According to DFT-LDA, CsCdAs(100) surface in P4/nmm (9.2 Å thick film) has a conduction band minimum below the vacuum level of 2.5 eV.

At the r2SCAN+rVV10 level, orthorhombic WP₂ shows a DOS near EF (about ±0.4 eV) of 0.164 states/eV per atom.

According to HISS, Ca₃Ni₄In₄(001) surface in I-43m (11.5 Å thick film) (remark: doubtful: it includes the strain energy of another functional's geometry) has a specific surface energy of 1.1 J m⁻².

At the HSE06 hybrid DFT level, low-temperature orthorhombic NaCN(001) surface in Pmmn (19.4 Å thick film) shows a conduction band minimum below the vacuum level of 2.1 eV.

According to HSE06 hybrid DFT, Na substituting for Li in LiScIrSb in F-43m (6.25% Na) has a computed largest Eg near the Fermi energy of 1.434 eV and a computed energy separation between the highest filled and lowest empty states of 1.434 eV.

According to DFT (PBEsol), KLuO₂ in P6₃/mmc has a CBM effective mass of 0.39 m_0.

According to HSE06 hybrid DFT, La₁₆SiSb₁₁Bi₄ in I-42m has a DOS near EF (about ±0.4 eV) of 0.244 states/eV per atom.

According to DFT (PBEsol), substitutional Ag on the Au site (AgAu) (site 2 of 2) in Au₃O₄ in P2₁/c (1 of 12 replaced) has a DOS near EF (about ±0.4 eV) of 0.348 states/eV per atom.

At the PET-OMat-S (machine-learned potential) level, MnRhCoZn(110) surface in F-43m (4.1 Å thick film) shows a specific surface energy of 1.7 J m⁻².

At the GFN1-xTB (tight binding) level, a neutral vacancy on the Sn sublattice (VSn) in SnSi₃C₂Ge₂ in C2 (32 atoms per supercell) shows a computed energy separation between the highest filled and lowest empty states of 0.000 eV.

According to DFT (PBEsol), ZrMoN2 in R-3 has a DOS near EF (about ±0.4 eV) of 0.311 states/eV per atom.

At the HSE06 hybrid DFT level, substitutional C on the P site (CP) (site 1 of 2) in Al₃PAs₂ in Pm (1 of 8 replaced) (remark: doubtful: it includes the strain energy of another functional's geometry) shows a ΔE_sub of 3.1 eV.